First-principles data

Compound & Space group & Case & Theory & Result \\
\hline
B19 IrW & - & (001)-oriented surface & DFT-PBE & work function 5.08 eV \\
Bi2NiSm & P21/m & - & DFT-r2SCAN & energy of formation -0.56 eV per atom \\
RaPTe3 & P21/c & - & r²SCAN+rVV10 & density 5.86 g/cm³; energy above competing phases 18 meV/atom; cohesive energy 3.38 eV/atom \\
GaAs-based alloy (GaP fraction: 16%, dopant: Be, doping level: 10^18.8/cm³, growth temp.: 1000 °C, anion share: 0.58) & - & - & VASP (PBEsol) & log10 of the holes per cm³ 18.80 \\
Ga3Fe6Mn3Ge2 & Pmm2 & (001)-oriented surface & RPBE & adsorption energy of N by RPBE -0.16 eV; adsorption energy of O by RPBE 0.05 eV; adsorption energy of N less that of O by RPBE -0.20 eV \\
Zn2AgPd & Fm-3m & - & DFT-r2SCAN & net moment 0.00 μB per atom \\
Ta4MgLiO12 & Pmmm & - & DFT-r2SCAN & density 7.50 g/cm³; energy above competing phases 83 meV/atom; cohesive energy 6.75 eV/atom \\
SnMgI4 & P2/c & - & r²SCAN+rVV10 & volume 37.8 Å³ per atom \\